B1 N1 (F-43m, No. 216), H in an interstitial position, charge 0, spin 1/2, about C3v symmetry, nucleus: B with 4 N at 1.56 to 1.58 Å, 2.59 Å from the atom with the most spin, mean of 6 alike
functional: PBEsol on HSE06 geometries
a_iso(¹¹B): 3.29 MHz
¹¹B anisotropic hyperfine constant b (A∥ = a + 2b): 0.84 MHz
¹¹B nuclear quadrupole coupling eQV_zz/h: -0.13 MHz
N↑ − N↓ in the atom's Voronoi cell: 0.009 electrons

3C-SiC, B replacing C, 3C polytype, charge +1, spin 1, about C3v symmetry, nucleus: B with 4 Si at 1.93 to 2.02 Å, part of the defect and with the most spin
functional: DD-PBE0 on HSE06 geometries
remark: the ground state is unsure
a_iso(¹¹B): 5.40 MHz
¹¹B anisotropic hyperfine constant b (A∥ = a + 2b): -10.4 MHz
¹¹B nuclear quadrupole coupling eQV_zz/h: -2.01 MHz
N↑ − N↓ in the atom's Voronoi cell: 0.572 electrons